{"formula": "a regular Si-O bond near the interface of amorphous Al2O3 on amorphous SiO2", "case": "0.4 Å into the amorphous Al2O3 from interface 1, total charge 0, reaction: Si-O + H2O → Si-OH + H-O", "xc": "RPBE", "remark": "one path at one site in one model; not checked against measurements", "formation energy of the initial state from the neutral site and gas-phase H2O [eV]": -0.04, "relative energy of the transition state (zero: separated neutral site and H2O gas molecule) [eV]": 2.51, "energy of the reaction-path end point relative to the neutral site and H2O at infinite separation [eV]": 0.41}
{"formula": "oxygen vacancy near the GeO2/Ge(001) interface", "case": "1.9 Å into the amorphous GeO2 from interface 1, total charge 0, reaction: Ge-Ge + H2O → Ge-OH + H-Ge", "xc": "HSE06", "remark": "one path at one site in one model; may include a change elsewhere in the stack; not checked against measurements", "formation energy of the initial state from the neutral site and gas-phase H2O [eV]": -0.13}
{"formula": "normal Si–O bond near the SiO2/SiC interface on the polar faces of the 4H polytype, in interface model 4", "case": "1.4 Å into the amorphous SiO2 from interface 1, the Si face, (0001), of 4H-SiC against SiO2, total charge 0, reaction: Si-O + H2O → Si-OH + H-O", "xc": "RPBE", "remark": "one path at one site in one model; not checked against measurements", "formation energy of the initial state from the neutral site and gas-phase H2O [eV]": 0.32, "relative energy of the transition state (zero: separated neutral site and H2O gas molecule) [eV]": 1.91, "energy of the reaction-path end point relative to the neutral site and H2O at infinite separation [eV]": 1.40}
{"formula": "regular Hf-O bond in the near-interface region of HfSiO4 on the (001) surface of Si", "case": "1.4 Å into the amorphous HfSiO4 from interface 1, the upper (001) face of Si against HfSiO4, total charge 0, reaction: Hf-O + H2O → Hf-OH + H-O", "xc": "r2SCAN+rVV10", "remark": "one path at one site in one model; the bonds that change differ from those named; not checked against measurements", "formation energy of the initial state from the neutral site and gas-phase H2O [eV]": -0.55, "relative energy of the transition state (zero: separated neutral site and H2O gas molecule) [eV]": 1.24, "energy of the reaction-path end point relative to the neutral site and H2O at infinite separation [eV]": 0.69}